Simulation summary

Q: What does transition-state theory with Eckart tunneling on PW6B95-D3(BJ)//ωB97X-D3(BJ) give for the gas-phase reaction HfCl4 + SiH(NH2)3 → HfHCl3 + SiCl(NH2)3 (second reactant: a molecular model of a hydride on nitride; surface modeled: silicon nitride) (remark: not checked against measurements; in ωB97M-V at 300 °C it's limited by the products' separation, so only an upper bound; the pair has a much lower bound form, so the molecule may stay on the site instead; another of the model's groups binds in the highest saddle, which may lie too low; a lower saddle may exist; overstated, as the saddle lies below the reactants; the pair may be trapped as a complex)?
A: The log10 rate constant (cm3 molecule-1 s-1, 100 °C, high-P limit) is -20.7, the log10 rate constant (cm3 molecule-1 s-1, 200 °C, high-P limit) is -18.1, the log10 rate constant (cm3 molecule-1 s-1, 300 °C, high-P limit) is -16.5 and the log10 rate constant (cm3 molecule-1 s-1, 400 °C, high-P limit) is -15.6.